Calculated properties

Calculations on a missing gallium atom in wurtzite gallium nitride (charge -1, spin 1, about Cs symmetry, nucleus: Ga with 4 N at 1.92 to 1.95 Å, 1.93 Å from the atom with the most spin, mean of 2 alike) with HSE06 (remark: the isotropic part lacks core polarization) yield a principal ⁶⁹Ga hyperfine value (smallest in size) of -45.5 MHz, a principal ⁶⁹Ga hyperfine value (middle in size) of -49.7 MHz and a principal ⁶⁹Ga hyperfine value (largest in size) of -51.2 MHz.
With HSE06, we obtain for copper substituting for gallium in monoclinic gallium oxide (charge 0, spin 1, on the Ga site with 6 O at a mean 2.00 Å, about Cs symmetry, nucleus: Ga with 6 O at 1.94 to 2.08 Å, 3.04 Å from the atom with the most spin, mean of 2 alike) (remark: the isotropic part lacks core polarization) a principal ⁶⁹Ga hyperfine value (smallest in size) of -16.1 MHz, a principal ⁶⁹Ga hyperfine value (middle in size) of -17.0 MHz and a principal ⁶⁹Ga hyperfine value (largest in size) of -17.7 MHz.